Calculated properties

rhombohedral CBrAs (R3m)
functional: MS-B86bl
remark: doubtful: it includes the strain energy of another functional's geometry
ΔHf: 1.04 eV per atom

monoclinic Cu₄LiAl (C2/m)
functional: r²SCAN
ΔHf: -0.11 eV per atom

tetragonal TiW (P4₂/mmc)
functional: PBEsol
ΔHf: -0.03 eV per atom

tetragonal Ag₂CuIn₂ (I4/mmm)
functional: RPA@r2SCAN
ΔHf: 0.05 eV per atom

trigonal Y₂GeBr₂ (P-3m1)
functional: MS0
remark: doubtful: it includes the strain energy of another functional's geometry
ΔHf: -1.64 eV per atom

WV4C5 (P3m1)
functional: AM05
remark: doubtful: it includes the strain energy of another functional's geometry
ΔHf: 0.01 eV per atom

GaHfZr2N4 (P2/m)
functional: SevenNet-l3i5 (machine-learned potential)
ΔHf: -1.19 eV per atom

hexagonal KNbS₂ (P-6m2)
functional: HSE06
ΔHf: -1.34 eV per atom

KSc2NbO6 (C2/m)
functional: MS-PBEl
remark: doubtful: it includes the strain energy of another functional's geometry
ΔHf: -2.89 eV per atom

rhombohedral Mg₃PtPd₈ (R-3m)
functional: AM05
remark: doubtful: it includes the strain energy of another functional's geometry
ΔHf: -0.27 eV per atom

monoclinic Rb₂PbGe₂Te₄ (C2/m)
functional: SevenNet-0 (machine-learned potential)
ΔHf: -0.53 eV per atom

ZrGeO4 (Cm)
functional: MACE-MPA-0 (machine-learned potential)
ΔHf: -2.52 eV per atom

orthorhombic MoRu₂Al₆ (Fmmm)
functional: LDA
remark: doubtful: it includes the strain energy of another functional's geometry
ΔHf: -0.45 eV per atom

trigonal KAgRuCl₆ (P312)
functional: r2SCAN+rVV10
remark: doubtful: it includes the strain energy of another functional's geometry
ΔHf: -1.06 eV per atom

tetragonal CoNi₂Cu₂Al₅ (P4mm)
functional: PBEsol
ΔHf: -0.48 eV per atom

rhombohedral In₆GaSb₇ (R3)
functional: HSE06
ΔHf: -0.23 eV per atom

Fe6GaSi (R-3m)
functional: r²SCAN
ΔHf: -0.13 eV per atom

Pt3BiSb2 (Cmcm)
functional: SOGGA11
ΔHf: -0.44 eV per atom

rhombohedral Mo₃Te₄ (R-3)
functional: LDA
remark: doubtful: it includes the strain energy of another functional's geometry
ΔHf: -0.28 eV per atom

W3GaC2 (P63/mmc)
functional: LDA
remark: doubtful: it includes the strain energy of another functional's geometry
ΔHf: 0.09 eV per atom

Hg2OS (I-42d)
functional: PBEsol
ΔHf: -0.19 eV per atom

rhombohedral NaScTi₂O₆ (R3)
functional: HSE06
ΔHf: -3.18 eV per atom

trigonal NiAg₂CuAl₄ (P3m1)
functional: PBEsol
ΔHf: -0.22 eV per atom

Ca4Rh2Au2CN (I4/mmm)
functional: OFR2
remark: doubtful: it includes the strain energy of another functional's geometry
ΔHf: -0.63 eV per atom